{"compound": "WF6 on chlorinated α-Al2O3(0001) whose surface carries 5.1 terminal Cl and 5.1 bridging OH groups per square nanometre", "system": "coverage 0.73 per nm², reacted: WF6Cl (with Cl from the surface, on Al)", "method": "r2SCAN+rVV10", "remark": "not checked against measurements; other products may be lower", "reactive adsorption energy from the gas (negative if exothermic) [eV]": -0.57}
{"compound": "MoCl5 adsorbed on fluorinated bixbyite In2O3(111) with 3.4 bridging F per nm²", "system": "coverage 0.56 per nm², reacted: split into MoOCl4 (with O from the surface, on F and In) and Cl (on In), 1 Mo-Cl bond opened", "method": "r2SCAN+rVV10", "remark": "not checked against measurements; other products may be lower", "reactive adsorption energy from the gas (negative if exothermic) [eV]": -3.75}
{"compound": "O2 on the GaN(10-10) surface, terminated by F on the outermost Ga and H on the outermost N, one per atom", "system": "coverage 1.01 per nm², reacted: split into NOH (with NH from the surface, unbound) and O (on Ga), 1 O-O bond opened", "method": "HSE06-D3//r2SCAN+rVV10", "remark": "not checked against measurements; other products may be lower", "reactive adsorption energy from the gas (negative if exothermic) [eV]": -0.97}